product complex of the gas-phase silylation Sc(Me-amd)Cp2 + Si2H6 → Sc(SiH3)Cp2 + SiH3N(C(CH3)(NCH3))(CH3), singlet; Me-amd: N,N'-dimethylacetamidinate | ωB97X-D3(BJ) | ΔS(298 K, 1 bar) relative to separated reactants: -203.5 J/(mol K) | q_Hirshfeld (first reactant fragment): 0.20 e
corundum (aluminum(III) oxide), Pd dopant on an Al site (Pd(Al)), charge -1, spin 1, about C3 symmetry, nucleus: O with 4 Al at 1.82 to 2.01 Å, 4.22 Å from the atom with the most spin, mean of 3 alike | r²SCAN on HSE06 geometries (remark: in a test radical the isotropic part was over 25% off the all-electron value) | a_iso(¹⁷O): -2.45 MHz | anisotropic ¹⁷O hyperfine coupling constant b (A∥ = a + 2b): -0.55 MHz